At the DFT-r2SCAN level, Y2Zn2In in Cmmm shows a mean Y Bader volume of 17.5 Å3, a mean Zn Bader volume of 22.0 Å3 and a mean In Bader volume of 33.7 Å3.